First-principles data

trigonal ZrPtS3Te [No. 156], neutral V_Zr, cell size N_atoms = 24 by rVV10 -> density of states within about 0.4 eV of the Fermi level 0.538 states/eV per atom
C15 PuPt2, neutral V_Pt, Pt-rich environment, 24 atoms per supercell by MACE-MPA-0 (machine-learned potential) -> formation energy 2.10 eV
monoclinic Ag2Te2S [No. 12] by r2SCAN -> volume 27.4 Å³ per atom
rhombohedral V3AgS6 [No. 148], (11-20) slab, 10.9 Å thick film by HSE06 (remark: doubtful) -> electron affinity 5.83 eV
FePdP [P4/nmm], (100) surface, 7.2 Å film by r2SCAN -> magnetic moment 0.77 μB per atom
monoclinic LaCo [No. 11] by HSEsol -> calculated band gap 0.00 eV
orthorhombic Cs2PdS2 [No. 71] by r2SCAN -> calculated widest gap near the Fermi level 1.284 eV, calculated gap between filled and empty levels 1.284 eV
rhombohedral Li4SrBi2 [No. 166], (11-20) slab, 11.9 Å thick film by PBEsol -> surface energy 0.66 J/m²
monoclinic CsZnInP2 [No. 12], (010) slab, 6.2 Å thick film by HSE06 -> mean distance to the nearest neighbour 2.653 Å, distance between the film's outermost nuclei 5.315 Å, shortest distance between two atoms 2.283 Å
tetragonal Ti3Mn2 [No. 123], Re_Mn (site 1 of 2), 1 of 16 replaced by BEEF-vdW (remark: doubtful: it includes the strain energy of another functional's geometry) -> substitution energy 0.00 eV
ZnAl2SiAs4 [I-42m] by SevenNet-0+D3(BJ) (machine-learned potential) -> volume 22.2 Å³ per atom
hexagonal Nb3CN2 [No. 187], neutral V_Nb (site 3 of 3), 48-atom supercell, referenced to the pure elements by HSE06 (remark: doubtful: it includes the strain energy of another functional's geometry) -> formation energy 4.51 eV